In the lab, Si0.8C0.2 (alloy, amorphous) shows a band gap of 2.0 eV (film, plasma-deposited from SiH4 and C2H4). According to GFN1-xTB (tight binding), Si4C (C2/m, No. 12) has a calculated band gap of 0.00 eV.